Calculated properties

amorphous phase of In-Ga-Zn-O with 2:3:1 cation stoichiometry, Ga atom (bonded to 4 O; 3.26 Å from the defect) at an O vacancy (charge +2; the missing O was bonded to 1 In and 2 Ga; nearest metals In at 1.9 Å, Ga at 2.5 Å, Ga at 2.6 Å, Ga at 3.0 Å and Ga at 3.3 Å) by LAK on r²SCAN geometries (remark: such values missed their lab check; a learned potential made the glass) -> C_Q(⁷¹Ga) 13.7 MHz
S at the coincidence interface of Mo(110) with two sheets of graphene, most stable site, one solute atom per 1.12 nm², matched at 16:22 surface cells, rotated by 6.2°, graphene strained by -0.1% and -2.6% by r²SCAN+rVV10 (remark: an idealized interface, with no sites tried inside the graphene) -> shortest S–Mo interatomic distance involving the solute 2.52 Å, shortest S–C interatomic distance involving the solute 3.27 Å, Bader charge of solute S -1.04 e, Voronoi volume of the S solute 16.4 Å³
gas-phase dissociative electron attachment e⁻ + Hf(GeH3)(NMe2)3 → Hf(NMe2)3⁻ + GeH3 by ωB97M-V//ωB97X-D3(BJ) (remark: not checked against measurements) -> minimum energy thermochemically required for the reaction at 0 K 3.08 eV
N vacancy near the interface of SiO2 on Si3N4 (model 2), 4.9 Å into the amorphous Si3N4 from interface 2, at a site bonded to 3 Si by TASK (remark: one site in one model; a metastable level in HSE06; not converged with the cell's size; the same calculation in HSE06 missed its lab check) -> (+1/0) charge transition level above the VBM of amorphous Si3N4 2.30 eV, (0/-1) charge transition level above the VBM of amorphous Si3N4 1.66 eV, (-2/-3) charge transition level above the VBM of amorphous Si3N4 2.76 eV
bare monoclinic ZrO2(-111), one impact of a neutral 25 eV Ar atom, incident along the normal, on a line that passes 0.79 Å from O 1.2 Å below the top and 1.61 Å from Zr 1.2 Å below the top, slab at 0 K, depths below the host's highest atom, negative above it by r²SCAN molecular dynamics (remark: one trajectory, not a mean) -> ΔPE at 267.1 fs 8.28 eV
amorphous In-Zn oxide (In:Zn = 1:3), O atom (neighbours Zn at 1.96 Å (which has 4 O), Zn at 1.97 Å (3 O), Zn at 2.06 Å (5 O), In at 2.18 Å (4 O); 2.49 Å from the defect) at an O vacancy holding one H (charge -1; as H on metal; the missing O was bonded to 1 In and 3 Zn; nearest metals In at 1.7 Å, Zn at 1.9 Å, Zn at 2.0 Å, Zn at 2.2 Å and Zn at 3.1 Å) by r²SCAN ΔSCF (remark: not checked against measurements; a learned potential made the glass; it may ionize in a larger cell; metals trap two of the electrons, and in HSE06 such forms are almost never as stable as charge +1; without the cell's charged background, about 0.2 eV higher per unit of positive charge) -> O 1s core-level shift (CLS) from the mean O binding energy in the pristine film -0.36 eV
hydroxylated low-quartz SiO2(0001) with 9.7 geminal Si-OH per nm², etch step (*O)SiF3 + HF(g) + iPrOH(g) → *OH + CH3(CH(CH3)(OH))(g) + SiF4(g) (HF breaking the last Si-O back bond, with iPrOH as the proton's relay; once the site has reacted with 1 HF), 1.44 nm² cell by transition-state theory on HSE06-D3(BJ)//r²SCAN+rVV10 (remark: r2SCAN+rVV10 missed its lab check on barriers) -> base-10 logarithm of the forward rate constant in s⁻¹ at 25 °C, with the adsorbed state as the initial state -10.6, base-10 logarithm of the forward rate constant in s⁻¹ at 250 °C, with the adsorbed state as the initial state -1.5, base-10 logarithm of the forward rate constant in s⁻¹ at 600 °C, with the adsorbed state as the initial state 3.4
otherwise bare GaN(10-10) surface with one Sc in the nearest same-type top site not bonded to the site, reaction CH3* + H* → CH4(g) (recombinative desorption) at two bonded surface atoms (Ga-CH3 and N-H), 1.32 nm² cell by RPBE//r²SCAN+rVV10 (remark: not checked against measurements) -> energy of reaction to the separated products 1.10 eV, reaction energy to the adsorbed products, before desorption 1.00 eV, desorption energy of the gaseous product 0.10 eV
β-Si3N4 (0001) surface without adsorbates, N atom (in C6H18N3Ti; bonded to 2 C and Ti) of reacted Ti(NMe2)4 (split into C6H18N3Ti (on N and Si) and C2H6N (on Si)), coverage 0.67 per nm² by PBEsol ΔSCF on r²SCAN+rVV10 geometries (remark: not checked against measurements; the surface is metastable, as it has a lower form; other products may be lower) -> ΔBE(N 1s) vs. N bonded to 2 C and Ti in Ti(NMe2)4(g) 0.57 eV
SnS-type monolayer Sn2SSe with Sn and S in the upper half and Sn and Se in the lower half, relaxed from a polar start by DFT-r2SCAN (remark: not checked against measurements) -> valence-band maximum (VBM) vs. vacuum above the slab -4.848 eV, conduction-band minimum (CBM) measured from the upper-surface vacuum level -3.211 eV
non-crystalline Ga-Zn oxide of metal composition Ga:Zn = 5:1, O atom (bonded to 3 Ga; 2.83 Å from the defect) at an O vacancy (charge 0; the missing O was bonded to 3 Ga and 1 Zn; nearest metals Ga at 1.6 Å, Ga at 1.8 Å, Ga at 2.1 Å, Zn at 2.7 Å and Ga at 3.5 Å) by LAK on r²SCAN geometries (remark: such values missed their lab check; a learned potential made the glass) -> oxygen-17 quadrupolar coupling C_Q 5.06 MHz
tetragonal barium titanate, Sr(Ti) by r²SCAN with HSE06 band edges (remark: the perfect host is probably unstable at 0 K; the host's gap is unsure; the carriers probably lie mostly on the host's atoms) -> (0/2-) charge transition level above the VBM 0.65 eV, (0/2-) charge transition level below the CBM 2.66 eV
reaction N2H4* → 2 NH2* on Ir(111) precovered with 2.5 Me-amd per nm², 1.61 nm² cell, Me-amd: N,N'-dimethylacetamidinate by RPBE//rev-vdW-DF2 -> barrier height from the adsorbed reactant to the transition state 0.63 eV, E_a,rev (from separately adsorbed products) 1.71 eV
molybdenum disilicide (I4/mmm, No. 139), Co impurity, rich limits set by the pure elements or spontaneous vacancies, ignoring other compounds by RPBE on r²SCAN geometries (remark: not checked against measurements; may not be converged with the cell's size; this route is in doubt) -> equilibrium E_a for interstitial diffusion from the ground-state site, Mo-rich 4.06 eV, equilibrium E_a for interstitial diffusion from the ground-state site, Si-rich 4.94 eV
one Ni atom filling a single Ti vacancy 5.1 Å beneath the Si/Ti-terminated (210) facet of TiSi, axes b < c < a by rev-vdW-DF2 (remark: this method missed its lab check on pure metals) -> substitution energy relative to bulk Ti and ferromagnetic bulk Ni 2.15 eV
an intermediate of the gas-phase ligand exchange MoCp2Cl2 + Al(CH3)3 → Mo(CH3)Cp2Cl + Al(CH3)2Cl, singlet, whose only reacting bonds are the old Al-C and the new Al-Cl, off the path by ωB97X-D3(BJ) (remark: spin-contaminated) -> Al–Cl distance (bond formed in the reaction) 2.30 Å, bond order (Mayer) of the Al–Cl bond formed on going from reactants to products 0.68
amorphous In-Zn oxide (In:Zn = 5:1), O atom (bonded to 4 In at 2.15 to 2.35 Å), defect-free, quenched sample 6 by DFT-r2SCAN (remark: such values missed their lab check; a learned potential made the glass) -> oxygen-17 quadrupolar coupling C_Q -1.84 MHz, EFG asymmetry parameter η 0.84
Zn2SnO4 (P4122) with 6.25% Zr substitution for Zn (1.5×10²¹ cm⁻³), periodic array of neutral dopants, site beside 6 O, at the undoped r2SCAN lattice, site symmetry 2, no spin-orbit coupling by DFT-r2SCAN (remark: the same calculation in HSE06 missed its lab check; another form is close in energy, and other methods may prefer it) -> calculated change in E_g with doping (host-like valence edge to host-like conduction edge) 0.023 eV
gaseous SnMe3Ph, name: trimethyl(phenyl)tin by G0W0@ωB97X-D3(BJ)//ωB97X-D3(BJ) (remark: not checked against measurements) -> E_B of occupied level 14 (numbered from the HOMO, degenerate levels grouped) 19.3 eV, E_B of occupied level 15 (numbered from the HOMO, degenerate levels grouped) 21.8 eV, E_B of occupied level 16 (numbered from the HOMO, degenerate levels grouped) 22.3 eV, E_B of occupied level 17 (numbered from the HOMO, degenerate levels grouped) 23.3 eV, E_B of occupied level 18 (numbered from the HOMO, degenerate levels grouped) 26.1 eV
amorphous InGaZnO4 with a low mass density of 5.53 g cm⁻³, O atom (neighbours Ga at 1.84 Å (which has 5 O), Zn at 1.95 Å (4 O), Zn at 1.98 Å (4 O), Zn at 2.28 Å (4 O)), defect-free, quenched sample 5, rearranged to a lower form, 1 eV broadening, energy scale calibrated to ZnO's measured peak by LAK with a full core hole on r²SCAN geometries (remark: such values missed their lab check; a learned potential made the glass) -> O K-edge onset energy (σ = 0.25 Mb) 532.41 eV, normalized first moment of the O K-edge XAS spectrum over 528–548 eV 538.45 eV, position of the 1st of 2 absorption peaks at the O K edge 535.2 eV, O K-edge photoabsorption peak location (no. 2 of 2) 538.1 eV
H* on Si-terminated PtSi(011) (b < a < c) pre-covered with 7.6 Pt nm⁻², 1.58 nm² cell by optB88-vdW//rev-vdW-DF2 (remark: the same calculation in rev-vdW-DF2 missed its lab check on clean surfaces; the surface itself rearranges; the layer rearranges into a lower form than its reference) -> reaction energy of formation from gaseous H2 -0.56 eV, weakening of adsorption relative to the clean surface (positive if weaker) 0.08 eV
As-vacancy defect close to the HfO2-on-GaAs(001) interface (GaAs termination: Ga), 1.8 Å into the GaAs from interface 1, the upper cation-terminated (001) face of GaAs against HfO2, at a site bonded to 4 Ga by DFT-r2SCAN (remark: one site in one model; one charge is only metastable; includes a wider rearrangement of the stack; not converged with the cell's size; the same calculation in HSE06 missed its lab check) -> thermodynamic charge transition level ε(-1/-2) referenced to the GaAs valence band maximum 1.33 eV
atomic hydrogen (one atom) on freestanding 1L 1H-WSe2 with one vacancy in the top Se sublayer by HSE06-D3(BJ) on r²SCAN+rVV10 geometries (remark: barely checked against measurements) -> adsorption energy at the most favorable site (isolated-atom reference, positive if exothermic) 2.69 eV, relative energy at the most stable site, ½ H2 reference -0.43 eV
wurtzite gallium nitride, Li(Ga)-P(N) associate, charge +1, spin 1/2, about C1 symmetry, nucleus: N with 1 Li at 1.88 Å and 3 Ga at 1.89 to 1.91 Å, 2.94 Å from the atom with the most spin, mean of 2 alike by DFT-HSE06 (remark: this charge is never the stable one) -> p-projected spin magnetization within the atom's PAW sphere 0.057 electrons